First-principles data

- LaYbS3 (Cmcm): r2SCAN+rVV10 net magnetic moment μ 0.0 μB/atom
- Hf7TiO16 (P-1), V on Hf's site: r2SCAN, against HSE06's band edges position of the defect's donor level below E_CBM 2.58 eV, acceptor energy level E_A measured from the top of the valence band 2.49 eV, deepest defect energy level (above the VBM or below the CBM, whichever is closer) 2.08 eV
- Cu4Mg9 (I4/mmm): DFT-r2SCAN ρ_calc 3.37 g/cc, energy relative to the most stable decomposition products 64 meV per atom, cohesive energy 2.41 eV/atom, density of states at the Fermi level 0.23 per eV per atom
- Lu2O4 (C2/m), Cl interstitial: r2SCAN, against HSE06's band edges position of the defect's donor level below E_CBM 4.81 eV, acceptor energy level E_A measured from the top of the valence band 1.35 eV, deepest defect energy level (above the VBM or below the CBM, whichever is closer) 1.35 eV